Crystal	Symmetry	System	Functional	Result
(010) HfPdSi surface	Pnma, orthorhombic	film 3.9 angstroms in thickness	PBE	work function φ 4.3 eV
nickel monoaluminide (NiAl)	R-3m, rhombohedral	(10-10)-oriented surface, film 3.9 angstroms in thickness	PET-OMat-S (machine-learned potential)	surface energy γ 1.5 J/m^2
Ti2Cl3Br3	-	Sn_Ti center in a sheet, substitution level 1/8	PBE	unit-cell parameter a 6.508 Å; vertical distance between the top and bottom atoms 3.096 Å; mean distance between the dopant and its 6 nearest neighbours 2.858 Å; areal strain based on area per atom 4.953 %
TiAl4	C2/m	(110) surface, 9.0 Å film	LDA	DOS within ~0.2 eV of EF 0.636 states/eV per atom